[PBE0-D3(BJ)/SMD//B3LYP-D4] Si–N bond cleavage in Si(NH₂)₂(OH)-NHSiH₃ (a silicon nitride cluster model) by OH⁻ with N(CH₃)₄⁺ in aqueous solution, 1 M pre-complexed etchant, +3 explicit H2O, associative route, alternative to the lowest route found (remark: this method missed its lab check; ωB97M-V's Si-N barriers are far below those from measured etch rates): maximum Gibbs energy rise from the reactants or any minimum to a later transition state at 25 °C = 67.1 kJ mol⁻¹